Calculated properties

OH-terminated α-cristobalite SiO₂(101) bearing 4.9 single Si–OH groups per square nanometer, W atom (in C2H5Cl3W; bonded to C and 3 Cl, and to O of the surface) of the adsorbed product of the step O-WCl4* + BEt3 → O-WEtCl3* + BEt2Cl (earlier: WCl5 binds at O-H and loses Cl as HCl), θ = 0.61 nm⁻² / PBEsol ΔSCF on r2SCAN+rVV10 geometries (remark: its lab check passed, but had no case like this; its calibration, in a metal, may not carry over; the product may have lower forms; about the mean of a spin-split line; less sure for a transition metal in a compound) / W 4f7/2 BE (vs. E_vac of the adsorbate-free surface, one-point calibration to experiment): 40.28 eV
pristine W(110), surface W atom (bonded to H and 10 W; level with the adsorbate-free surface's top heavy atom; one of 2 alike) beside the adsorbed product of the step C5H5* → C5H4* + H* (earlier: Cp is adsorbed alone), θ = 0.88 nm⁻² / PBEsol ΔSCF on r2SCAN+rVV10 geometries (remark: its lab check passed, but had no case like this; the product may have lower forms) / E_B(W 4f7/2) (E_F = 0, calibrated to one experimental line): 31.20 eV / W 4f7/2 binding energy shift relative to the substrate peak: -0.19 eV